Simulation summary

Within r2SCAN+rVV10+SOC, Ge6STe5 (P-3m1) is found to have an E$_f$ of -0.03 eV/atom.
Within MACE-MPA-0 (machine-learned potential), tetragonal Au4 Bi1 Cd2 Sb2 Sn3 (#121) is found to have an elastic stiffness coefficient c$_{44}$ of 7.57 GPa, a Voigt-Reuss-Hill Poisson ratio ν$_{VRH}$ of 0.415, a longitudinal wave velocity of the polycrystalline aggregate of 2.812 km s⁻¹, a S-wave velocity of the polycrystalline material of 1.071 km s⁻¹ and a Θ$_D$ (elastic) of 122.4 K.